Simulation summary

At the PBEsol level, GeBi3O7 (space group C2221) shows a formation energy of -1.3 eV per atom.